The reaction O-H* + SiHCl3 → O-SiHCl2* + HCl on methylated a-SiO<sub>2</sub> slab modeling SiOCH, bearing 2.8 Si-CH<sub>3</sub> groups and 1.4 OH groups per nm² (1.45 nm² of surface per supercell) was studied in HSE06-D3(BJ)//r²SCAN+rVV10 (remark: r2SCAN+rVV10 missed its lab check on barriers; a higher saddle may lie on the way; one patch of a glass that a learned potential made; the slab may have a lower form), where its E<sub>a</sub> from the adsorbed state equals 0.96 eV and its E<sub>TS</sub> − E(separated reactants) equals 0.33 eV.